With LDA, we obtain for triclinic Zn₆S₂Te₃Se (space group P1) (remark: doubtful: it includes the strain energy of another functional's geometry) an enthalpy of mixing ΔH_mix from the Cc end members Zn₃SSe₂ and Zn₃STe₂ of 7.350 meV/atom.
Calculations on orthorhombic PtCaGe (space group Imm2) with HSE (remark: without LO-TO splitting) yield a maximum zone-center phonon frequency (no LO-TO splitting) of 233 cm-1.
Calculations on NbAuIn2 (space group P4/mmm) with GGA-PBEsol yield a cell volume per atom of 19 Å³/atom.
With HSE, we obtain for monoclinic SiO₂ (space group P2₁/c) (-1.5% biaxial strain in the (100) plane) a computed E_g of 7.5 eV. Measurements on unstrained SiO2 (amorphous, fused silica) find a band gap of 9.0 eV (298 K).
With HISS, we obtain for tetragonal Ga₂InZr (space group I-4m2) (on the lattice of ZrInAl2) a near-Fermi-level density of states (DOS, window half-width ≈ 0.2 eV) of 0.252 states/eV per atom and a mean Fermi speed of 8.642 10⁵ m/s.
With HSE, we obtain for tetragonal CuAg₂SiS₄ (space group I-4) a softest optical mode frequency at q = 0 (negative if unstable) of 49.15 cm-1.
With r2SCANh, we obtain for rhombohedral NbKO₃ (+2% biaxial strain in the (0001) plane, other dimensions held) a computed E_g of 3.7 eV.
With r²SCAN, we obtain for hexagonal VMoN₂ (space group P-6) a basal-plane resistivity due to electron-phonon scattering at 300 K of 16.23 μΩ·cm, a 300 K lattice-scattering resistivity along c of 12.83 μΩ·cm, an electron-phonon coupling strength λ of 0.433 and an electronic MFP λ_e (T = 300 K) of 6.348 nm.